Q: What does RPA@r2SCAN give for NbS (I41md)?
A: The ΔE relative to the NiAs-type structure is 23.35 meV/atom.

Task: estimate the TPSS result for ScP (P-6m2, hexagonal) (remark: doubtful: it includes the strain energy of another functional's geometry).
Answer: ΔE relative to the NiAs-type structure 220.4 meV/atom

Task: estimate the RPA@r2SCAN result for rocksalt PbTe (Fm-3m, cubic).
Answer: ΔE relative to the NiAs-type structure -39.92 meV/atom

Q: What does SCAN+rVV10 give for CdSe (P63/mmc) (started as C2/m)?
A: The ΔE relative to the NiAs-type structure is -20.01 meV/atom.